Calculated properties

When ScInF6 in R-3 is calculated with DFT (r2SCAN), the electron effective mass in the lightest direction is 0.70 m0, the m*$_e$ along the heaviest axis is 0.74 m0, the m*$_{DOS}$,e is 0.71 m0, the splitting between the lowest and next conduction bands at the conduction band minimum is 1.01 eV, the smallest splitting between the lowest and next conduction bands near the conduction band minimum is 0.90 eV and the abs(E$_c$↑ − E$_c$↓) is 0.00 eV. We ran DFT (r2SCAN) on AgKLu$_2$S$_4$ in R3m and found that its electron effective mass in the lightest direction is 0.56 m0, its m*$_e$ along the heaviest axis is 4.91 m0, its m*$_{DOS}$,e is 2.45 m0, its splitting between the lowest and next conduction bands at the conduction band minimum is 0.71 eV, its smallest splitting between the lowest and next conduction bands near the conduction band minimum is 0.69 eV and its lowest hole effective mass in any crystal direction is 0.66 m0.